Computed values

Crystal & Theory & Remark & 300 K min. thermal conductivity (Cahill-Pohl) [W/mK] & High-temperature amorphous limit of thermal conductivity (Cahill–Pohl) [W/mK] & P-wave velocity VP [km/s] & Shear wave velocity [km/s] \\
\hline
amorphous Hf73Al27 oxynitride with 40% N & r2SCAN+rVV10 & a learned potential made the glass & 0.98 & 1.1 & 5.15 & 2.72 \\